DFT results

| formula | space group | theory | result |
|---|---|---|---|
| Rb3ZnH5 | I4/mcm | r2SCAN | shortest Zn–H bond length 1.65 Å; shortest Rb–H bond length 2.88 Å |
| Cu2TiSe3 | P21/m | r²SCAN+rVV10 | shortest Ti–Se bond length 2.39 Å; shortest Cu–Se bond length 2.40 Å |
| rhombohedral LaH₂Br | R3̄m, no. 166 | r²SCAN+rVV10 | shortest La–H bond length 2.34 Å; shortest H–Br bond length 3.04 Å |
| NaAgMnI4 | I-4 | r²SCAN+U+rVV10 | shortest Mn–I bond length 2.72 Å; shortest Ag–I bond length 2.85 Å; shortest Na–I bond length 3.04 Å |
| orthorhombic Ti₂AlGe₃ | Amm2, no. 38 | r2SCAN | shortest Al–Ge bond length 2.60 Å; shortest Ge–Ge bond length 2.62 Å; shortest Ti–Ge bond length 2.64 Å |
| rhombohedral K₂Zn₃AcF₁₂ | R3̄m, no. 166 | r2SCAN | shortest Zn–F bond length 1.93 Å; shortest Ac–F bond length 2.57 Å; shortest K–F bond length 2.57 Å |
| monoclinic Fe₂OsBr₈ | C2/m, no. 12 | r²SCAN+U+rVV10 | shortest Fe–Br bond length 2.35 Å; shortest Os–Br bond length 2.48 Å |
| monoclinic Cu(O₂)F₃ | P2/m, no. 10 | r²SCAN+rVV10 | shortest O–O bond length 1.19 Å; shortest Cu–F bond length 1.88 Å |
| NiRhB | Fdd2 | r2SCAN | shortest Ni–B bond length 2.02 Å; shortest Rh–B bond length 2.02 Å |
| orthorhombic Ba₂MgCuZn₂ | Ibam, no. 72 | r2SCAN | shortest Cu–Zn bond length 2.55 Å; shortest Mg–Zn bond length 2.81 Å; shortest Ba–Cu bond length 3.32 Å |
| trigonal LiInNpCl₆ | P3̄1c, no. 163 | r²SCAN+rVV10 | shortest Li–Cl bond length 2.57 Å; shortest Np–Cl bond length 2.61 Å; shortest In–Cl bond length 3.09 Å |
| cubic MgHg₃S₄ | P4̄3m, no. 215 | r²SCAN+rVV10 | shortest Mg–S bond length 2.45 Å; shortest Hg–S bond length 2.55 Å |
| orthorhombic Ba₂MgPuS₅ | Cmc2₁, no. 36 | r²SCAN+rVV10 | shortest Mg–S bond length 2.37 Å; shortest Pu–S bond length 2.62 Å; shortest Ba–S bond length 3.07 Å |
| Sr2PdAuP2 | P-6m2 | r2SCAN | shortest Au–P bond length 2.44 Å; shortest Pd–P bond length 2.44 Å; shortest Sr–Pd bond length 3.23 Å |
| orthorhombic Na₂GeP₂ | Ibam, no. 72 | r2SCAN | shortest Ge–P bond length 2.34 Å; shortest Na–P bond length 2.86 Å |
| monoclinic Tl₂SeS₄ | C2/m, no. 12 | r²SCAN+rVV10 | shortest S–S bond length 2.06 Å; shortest Se–S bond length 2.55 Å; shortest Tl–S bond length 3.17 Å |
| tetragonal Zr₈Pd₃Zn | P4/mmm, no. 123 | r2SCAN | shortest Zr–Pd bond length 2.90 Å; shortest Zr–Zn bond length 2.91 Å |
| rhombohedral Na₄LiNp₃N₈ | R3̄m, no. 166 | r2SCAN | shortest Np–N bond length 2.12 Å; shortest Li–N bond length 2.41 Å; shortest Na–N bond length 2.47 Å |
| orthorhombic PbO | Pnma, no. 62 | r²SCAN+rVV10 | shortest Pb–O bond length 2.22 Å |
| ScNi4Si2 | P42/mnm | r2SCAN | shortest Ni–Si bond length 2.28 Å; shortest Sc–Si bond length 2.74 Å |
| triclinic C₁₅H₁₄N₂O₆ | P1̄, no. 2 | r²SCAN+rVV10 | shortest H–O bond length 0.97 Å; shortest C–H bond length 1.08 Å; shortest C–O bond length 1.23 Å; shortest O–N bond length 1.23 Å; shortest C–N bond length 1.37 Å; shortest C–C bond length 1.38 Å |
| K2(N3)Cl | P4/mbm | r2SCAN | shortest N–N bond length 1.17 Å; shortest K–N bond length 2.90 Å; shortest K–Cl bond length 3.38 Å |
| cubic YScIr₂ | Fm3̄m, no. 225 | r2SCAN | shortest Sc–Ir bond length 2.87 Å; shortest Y–Ir bond length 2.87 Å |
| orthorhombic Zr₃Ir₂PdZnAl₂ | Amm2, no. 38 | r2SCAN | shortest Pd–Al bond length 2.53 Å; shortest Pd–Zn bond length 2.61 Å; shortest Ir–Al bond length 2.69 Å; shortest Zr–Ir bond length 2.77 Å |